Calculated properties

r2SCAN+U run on MnInF3 (space group Ama2) finished: volume = 18.6 Å³/atom
r2SCAN+U run on Rb4CuCd3F12 (space group I4/mmm) finished: volume = 16.3 Å³/atom
r²SCAN run on Ca2MgUS6 (space group P21/c) finished: volume = 22.6 Å³/atom
r²SCAN run on YHfPt4Ga2 (space group P-6m2) finished: volume = 17.9 Å³/atom
r2SCAN+U run on CuCr2(P2O7)2 (space group P21/c) finished: volume = 12.4 Å³/atom
r2SCAN+U run on NiP3O9 (space group P-1) finished: volume = 12.2 Å³/atom
r2SCAN+rVV10 run on cadmium diarsenide (CdAs2) (space group Pna21) finished: volume = 27.1 Å³/atom
r²SCAN run on TiTa3Co2 (space group Fmm2) finished: volume = 15.1 Å³/atom
r2SCAN+rVV10 run on Y2SnSb (space group Cmcm) finished: volume = 28.5 Å³/atom
r2SCAN+U run on Li2MnTiO4 (space group I-4m2) finished: volume = 9.6 Å³/atom
r²SCAN run on NaMgScF6 (space group P-31c) finished: volume = 13.0 Å³/atom
r²SCAN run on La2RhIrP2O2 (space group P-4m2) finished: volume = 17.4 Å³/atom
r2SCAN+rVV10 run on CsAlTe3 (space group P21/c) finished: volume = 39.3 Å³/atom
r²SCAN run on Pd2PtSn4 (space group C2/m) finished: volume = 21.3 Å³/atom
r2SCAN+U run on VSbF5 (space group C2/c) finished: volume = 15.2 Å³/atom
r²SCAN run on V2WMo3 (space group Cmmm) finished: volume = 14.8 Å³/atom